DFT results

[r2SCAN] ZnCdSSe in #115, Te on the S site (Te_S), 1 in 8: lattice constant a = 4.088 Å, lattice constant c = 11.73 Å, mean distance from the doped site to its 4 nearest neighbours = 2.681 Å, change in volume per atom = 2.284 %
[r2SCAN] niggliite (SnPt), Ge on the Sn site (Ge_Sn), 25% Ge: lattice constant a = 4.069 Å, lattice constant c = 5.460 Å, mean distance from the doped site to its 6 nearest neighbours = 2.692 Å, change in volume per atom = -3.572 %
[r2SCAN] HgCd3S2Se2 in #160, Ga on the Hg site (Ga_Hg), 1 in 4: lattice constant a = 4.258 Å, lattice constant c = 41.40 Å, mean distance from the doped site to its 4 nearest neighbours = 2.348 Å, change in volume per atom = -0.560 %
[r2SCAN] Fr2N2Br in #12: lattice constant a = 8.466 Å, lattice constant b = 5.038 Å, lattice constant c = 9.428 Å, density = 4.970 g/cm³, mean distance to the nearest neighbour = 2.480 Å, β of the conventional cell = 113.0 °
[r2SCAN] In2PAs in #160, C on the P site (C_P) (site 1 of 4), 1 in 12: lattice constant a = 4.218 Å, lattice constant c = 82.91 Å, mean distance from the doped site to its 4 nearest neighbours = 2.240 Å, change in volume per atom = -1.782 %
[PBEsol] Bi2GaIn6, slab cut parallel to the (001) plane, about 8 Å thick (on the ordered crystal's own axes): lattice constant a = 5.440 Å, lattice constant b = 11.06 Å, mean distance to the nearest neighbour = 3.093 Å, height between the outermost atoms = 5.257 Å
[PBEsol] AlMnSi in #129: lattice constant a = 3.788 Å, lattice constant c = 5.707 Å, density = 4.462 g/cm³, mean distance to the nearest neighbour = 2.427 Å, shortest distance between two atoms = 2.394 Å
[r2SCAN] BiTiHf in #62: lattice constant a = 7.288 Å, lattice constant b = 3.854 Å, lattice constant c = 9.133 Å, density = 11.27 g/cm³, mean distance to the nearest neighbour = 2.873 Å, shortest distance between two atoms = 2.818 Å